## orthorhombic HfNi2Cu (Pmmn, no. 59)
r2SCAN meta-GGA results
ħω_p (intraband, unscreened): 4.50 eV
minimum Drude plasma frequency over polarization directions: 3.33 eV
lowest plasmon frequency: 15.10 eV
total solar absorptance of an opaque surface: 42 %
fraction of daylight transmitted by a 10-nm-thick film: 21 %
width of the photon-energy range with hyperbolic dispersion: 0.00 eV

## tetragonal YThPd6 (P4/mmm, no. 123)
r2SCAN meta-GGA results
ħω_p (intraband, unscreened): 3.94 eV
minimum Drude plasma frequency over polarization directions: 3.40 eV
lowest plasmon frequency: 0.92 eV
width of the transparency window above the plasmon: 0.49 eV
total solar absorptance of an opaque surface: 52 %
fraction of daylight transmitted by a 10-nm-thick film: 16 %

## tetragonal Ti2Nb2Co (I4/mmm, no. 139)
r2SCAN meta-GGA results
ħω_p (intraband, unscreened): 4.42 eV
minimum Drude plasma frequency over polarization directions: 2.41 eV
lowest plasmon frequency: 12.56 eV
negative of the ratio of the real to the imaginary part of the permittivity at 633 nm: 0.32
total solar absorptance of an opaque surface: 35 %
fraction of daylight transmitted by a 10-nm-thick film: 18 %

## tetragonal Sr8Ag (I4/mmm, no. 139)
r2SCAN meta-GGA results
ħω_p (intraband, unscreened): 2.14 eV
minimum Drude plasma frequency over polarization directions: 1.99 eV
lowest plasmon frequency: 4.05 eV
width of the transparency window above the plasmon: 0.00 eV
negative of the ratio of the real to the imaginary part of the permittivity at 633 nm: 1.6
total solar absorptance of an opaque surface: 30 %

## tetragonal La4Ag (I4/mmm, no. 139)
r2SCAN meta-GGA results
ħω_p (intraband, unscreened): 3.27 eV
minimum Drude plasma frequency over polarization directions: 1.87 eV
lowest plasmon frequency: 9.39 eV
negative of the ratio of the real to the imaginary part of the permittivity at 633 nm: 0.29
total solar absorptance of an opaque surface: 37 %
fraction of daylight transmitted by a 10-nm-thick film: 23 %

## monoclinic La4Ir2Cu (C2/m, no. 12)
r2SCAN meta-GGA results
ħω_p (intraband, unscreened): 2.75 eV
minimum Drude plasma frequency over polarization directions: 2.51 eV
lowest plasmon frequency: 11.34 eV
negative of the ratio of the real to the imaginary part of the permittivity at 633 nm: 0.12
total solar absorptance of an opaque surface: 46 %
fraction of daylight transmitted by a 10-nm-thick film: 37 %

## orthorhombic V2Zn (Fmmm, no. 69)
r2SCAN meta-GGA results
ħω_p (intraband, unscreened): 4.93 eV
minimum Drude plasma frequency over polarization directions: 3.60 eV
lowest plasmon frequency: 16.10 eV
total solar absorptance of an opaque surface: 40 %
fraction of daylight transmitted by a 10-nm-thick film: 20 %
width of the photon-energy range with hyperbolic dispersion: 0.00 eV

## orthorhombic TiRh2Al8 (Immm, no. 71)
r2SCAN meta-GGA results
ħω_p (intraband, unscreened): 3.22 eV
minimum Drude plasma frequency over polarization directions: 2.13 eV
lowest plasmon frequency: 17.53 eV
total solar absorptance of an opaque surface: 47 %
fraction of daylight transmitted by a 10-nm-thick film: 23 %
width of the photon-energy range with hyperbolic dispersion: 0.00 eV

## cubic V6CoPd (Pm-3, no. 200)
r2SCAN meta-GGA results
ħω_p (intraband, unscreened): 3.02 eV
lowest plasmon frequency: 11.24 eV
negative of the ratio of the real to the imaginary part of the permittivity at 633 nm: 0.51
total solar absorptance of an opaque surface: 32 %
fraction of daylight transmitted by a 10-nm-thick film: 14 %
avg. Im ε_inter for λ from 800 to 2500 nm: 73

## tetragonal Zr3In (I4/mmm, no. 139)
r2SCAN meta-GGA results
ħω_p (intraband, unscreened): 3.68 eV
minimum Drude plasma frequency over polarization directions: 2.37 eV
lowest plasmon frequency: 15.49 eV
total solar absorptance of an opaque surface: 41 %
fraction of daylight transmitted by a 10-nm-thick film: 19 %
width of the photon-energy range with hyperbolic dispersion: 0.00 eV

## tetragonal PuGa6 (P4/nbm, no. 125)
r2SCAN meta-GGA results
ħω_p (intraband, unscreened): 3.00 eV
minimum Drude plasma frequency over polarization directions: 2.05 eV
lowest plasmon frequency: 13.87 eV
total solar absorptance of an opaque surface: 38 %
fraction of daylight transmitted by a 10-nm-thick film: 14 %
width of the photon-energy range with hyperbolic dispersion: 0.00 eV

## orthorhombic Cs2SrInSb2 (Ibam, no. 72)
r2SCAN+rVV10 results
ħω_p (intraband, unscreened): 1.79 eV
minimum Drude plasma frequency over polarization directions: 0.60 eV
lowest plasmon frequency: 0.75 eV
interband absorption edge: 0.87 eV
width of the transparency window above the plasmon: 0.12 eV
total solar absorptance of an opaque surface: 68 %

## orthorhombic Zr7Rh2Pt2 (Imm2, no. 44)
r2SCAN meta-GGA results
ħω_p (intraband, unscreened): 2.39 eV
minimum Drude plasma frequency over polarization directions: 1.54 eV
lowest plasmon frequency: 13.99 eV
negative of the ratio of the real to the imaginary part of the permittivity at 633 nm: 0.14
total solar absorptance of an opaque surface: 40 %
fraction of daylight transmitted by a 10-nm-thick film: 24 %

## MoNi4Cu2 (Cmmm)
r2SCAN meta-GGA results
ħω_p (intraband, unscreened): 4.94 eV
minimum Drude plasma frequency over polarization directions: 3.44 eV
lowest plasmon frequency: 13.26 eV
negative of the ratio of the real to the imaginary part of the permittivity at 633 nm: 0.23
total solar absorptance of an opaque surface: 31 %
fraction of daylight transmitted by a 10-nm-thick film: 14 %

## Mg5Ir2Cu (Pbam)
r2SCAN meta-GGA results
ħω_p (intraband, unscreened): 3.78 eV
minimum Drude plasma frequency over polarization directions: 3.42 eV
lowest plasmon frequency: 14.93 eV
negative of the ratio of the real to the imaginary part of the permittivity at 633 nm: 0.56
total solar absorptance of an opaque surface: 32 %
fraction of daylight transmitted by a 10-nm-thick film: 30 %

## filled skutterudite PrOs4P12
r2SCAN meta-GGA results
ħω_p (intraband, unscreened): 1.68 eV
lowest plasmon frequency: 20.25 eV
total solar absorptance of an opaque surface: 60 %
fraction of daylight transmitted by a 10-nm-thick film: 31 %
avg. Im ε_inter for λ from 800 to 2500 nm: 7.4

## rhombohedral Ni4Ga3Si (R3, no. 146)
r2SCAN meta-GGA results
ħω_p (intraband, unscreened): 4.20 eV
lowest plasmon frequency: 18.16 eV
total solar absorptance of an opaque surface: 46 %
fraction of daylight transmitted by a 10-nm-thick film: 21 %
width of the photon-energy range with hyperbolic dispersion: 0.00 eV
avg. Im ε_inter for λ from 800 to 2500 nm: 24

## Sc2MoRh9 (P4/mmm)
r2SCAN meta-GGA results
ħω_p (intraband, unscreened): 4.94 eV
minimum Drude plasma frequency over polarization directions: 4.51 eV
lowest plasmon frequency: 9.69 eV
negative of the ratio of the real to the imaginary part of the permittivity at 633 nm: 0.37
total solar absorptance of an opaque surface: 31 %
fraction of daylight transmitted by a 10-nm-thick film: 13 %

## rhombohedral Sc2Co3Ru (R-3m, no. 166)
r2SCAN meta-GGA results
ħω_p (intraband, unscreened): 3.75 eV
minimum Drude plasma frequency over polarization directions: 3.40 eV
lowest plasmon frequency: 9.27 eV
negative of the ratio of the real to the imaginary part of the permittivity at 633 nm: 0.09
total solar absorptance of an opaque surface: 37 %
fraction of daylight transmitted by a 10-nm-thick film: 17 %

## tetragonal TaNb2Mo (P4/mmm, no. 123)
r2SCAN meta-GGA results
ħω_p (intraband, unscreened): 7.86 eV
minimum Drude plasma frequency over polarization directions: 7.80 eV
lowest plasmon frequency: 11.69 eV
negative of the ratio of the real to the imaginary part of the permittivity at 633 nm: 0.09
total solar absorptance of an opaque surface: 33 %
fraction of daylight transmitted by a 10-nm-thick film: 19 %

## hexagonal TmAgSn (P-62m, no. 189)
r2SCAN meta-GGA results
ħω_p (intraband, unscreened): 1.74 eV
minimum Drude plasma frequency over polarization directions: 1.41 eV
lowest plasmon frequency: 13.61 eV
total solar absorptance of an opaque surface: 50 %
fraction of daylight transmitted by a 10-nm-thick film: 21 %
width of the photon-energy range with hyperbolic dispersion: 0.00 eV

## hexagonal copper monoselenide (CuSe) (P6_3mc, no. 186)
r2SCAN meta-GGA results
ħω_p (intraband, unscreened): 4.95 eV
minimum Drude plasma frequency over polarization directions: 4.76 eV
lowest plasmon frequency: 2.43 eV
width of the transparency window above the plasmon: 0.01 eV
negative of the ratio of the real to the imaginary part of the permittivity at 633 nm: 4.1
total solar absorptance of an opaque surface: 34 %

## Ir2NiGe (Fmmm)
r2SCAN meta-GGA results
ħω_p (intraband, unscreened): 2.29 eV
minimum Drude plasma frequency over polarization directions: 1.91 eV
negative of the ratio of the real to the imaginary part of the permittivity at 633 nm: 0.12
total solar absorptance of an opaque surface: 38 %
fraction of daylight transmitted by a 10-nm-thick film: 17 %
width of the photon-energy range with hyperbolic dispersion: 0.00 eV

## Mo4P3 (Pnma)
r2SCAN meta-GGA results
ħω_p (intraband, unscreened): 2.61 eV
minimum Drude plasma frequency over polarization directions: 1.22 eV
lowest plasmon frequency: 22.97 eV
total solar absorptance of an opaque surface: 42 %
fraction of daylight transmitted by a 10-nm-thick film: 19 %
width of the photon-energy range with hyperbolic dispersion: 0.00 eV

## NbMnRuSn (F-43m)
r2SCAN meta-GGA results
ħω_p (intraband, unscreened): 2.46 eV
lowest plasmon frequency: 19.17 eV
total solar absorptance of an opaque surface: 47 %
fraction of daylight transmitted by a 10-nm-thick film: 20 %
avg. Im ε_inter for λ from 800 to 2500 nm: 29

## trigonal ZrTi3As2P2 (P3m1, no. 156)
r2SCAN meta-GGA results
ħω_p (intraband, unscreened): 2.61 eV
minimum Drude plasma frequency over polarization directions: 1.96 eV
lowest plasmon frequency: 19.38 eV
total solar absorptance of an opaque surface: 47 %
fraction of daylight transmitted by a 10-nm-thick film: 27 %
width of the photon-energy range with hyperbolic dispersion: 0.00 eV

## monoclinic Au4GaAl (P2_1/c, no. 14)
r2SCAN meta-GGA results
ħω_p (intraband, unscreened): 6.71 eV
minimum Drude plasma frequency over polarization directions: 6.22 eV
negative of the ratio of the real to the imaginary part of the permittivity at 633 nm: 0.62
total solar absorptance of an opaque surface: 28 %
fraction of daylight transmitted by a 10-nm-thick film: 21 %
width of the photon-energy range with hyperbolic dispersion: 0.00 eV

## tetragonal Ag5ZnIn (P4/mmm, no. 123)
r2SCAN meta-GGA results
ħω_p (intraband, unscreened): 8.39 eV
minimum Drude plasma frequency over polarization directions: 7.74 eV
lowest plasmon frequency: 7.20 eV
negative of the ratio of the real to the imaginary part of the permittivity at 633 nm: 4.0
total solar absorptance of an opaque surface: 12 %
fraction of daylight transmitted by a 10-nm-thick film: 46 %

## orthorhombic Nb4Zn (Fmmm, no. 69)
r2SCAN meta-GGA results
ħω_p (intraband, unscreened): 6.22 eV
minimum Drude plasma frequency over polarization directions: 4.71 eV
lowest plasmon frequency: 19.92 eV
negative of the ratio of the real to the imaginary part of the permittivity at 633 nm: 0.36
total solar absorptance of an opaque surface: 32 %
fraction of daylight transmitted by a 10-nm-thick film: 22 %

## orthorhombic HfPd4Pt3 (Immm, no. 71)
r2SCAN meta-GGA results
ħω_p (intraband, unscreened): 4.11 eV
minimum Drude plasma frequency over polarization directions: 3.25 eV
lowest plasmon frequency: 22.33 eV
negative of the ratio of the real to the imaginary part of the permittivity at 633 nm: 0.19
total solar absorptance of an opaque surface: 35 %
fraction of daylight transmitted by a 10-nm-thick film: 15 %

## trigonal ScZnAlGe2 (P3m1, no. 156)
r2SCAN meta-GGA results
ħω_p (intraband, unscreened): 2.73 eV
minimum Drude plasma frequency over polarization directions: 2.30 eV
lowest plasmon frequency: 15.64 eV
total solar absorptance of an opaque surface: 50 %
fraction of daylight transmitted by a 10-nm-thick film: 24 %
width of the photon-energy range with hyperbolic dispersion: 0.02 eV

## hexagonal ScNi6Ge6 (P6/mmm, no. 191)
r2SCAN meta-GGA results
ħω_p (intraband, unscreened): 2.88 eV
minimum Drude plasma frequency over polarization directions: 2.21 eV
lowest plasmon frequency: 18.20 eV
total solar absorptance of an opaque surface: 46 %
fraction of daylight transmitted by a 10-nm-thick film: 24 %
width of the photon-energy range with hyperbolic dispersion: 0.00 eV